DFT results

At the r²SCAN level, Li4CuNiO4 in Aea2, orthorhombic shows a theoretical gap between filled and empty bands at the mesh's k-points, which can be wider than the band gap (0 if under 0.1 eV) of 0.14 eV.